We ran DFT-HSE06 on Sr6Sn2NF [Fm-3m] and found that its calculated energy band gap is 0.35 eV.
When KMn2FeO6 [C2/m] (temperature: 300) is calculated with r2SCAN+U (remark: without scattering by spins), the lattice thermal conductivity along the most conductive direction at 300 K (BTE, r2SCAN+U) is 15.30 W m⁻¹ K⁻¹, the average lattice thermal conductivity of the isotopically pure crystal at 300 K (BTE, r2SCAN+U) is 10.82 W m⁻¹ K⁻¹, the κL along a at 300 K (BTE, r2SCAN+U) is 15.30 W m⁻¹ K⁻¹, the r2SCAN+U phonon thermal conductivity in the b direction at 300 K from the Boltzmann transport equation is 15.29 W m⁻¹ K⁻¹ and the c-axis lattice thermal conductivity at 300 K from the Boltzmann transport equation with r2SCAN+U is 2.67 W m⁻¹ K⁻¹.